Calculated properties

According to RPBE, the Si vacancy on Si-terminated fluorite CoSi2(311) (lowest-energy termination, no surface reconstruction) (remark: the same calculation in r2SCAN missed its lab check on pure metals' adatoms; a lower path may exist; this ideal face wouldn't be stable in equilibrium) has a migration barrier (across [0-11]) of 1.06 eV and an activation energy of diffusion, formation plus migration (across [0-11], stoichiometric crystal at 300 °C) of 1.37 eV.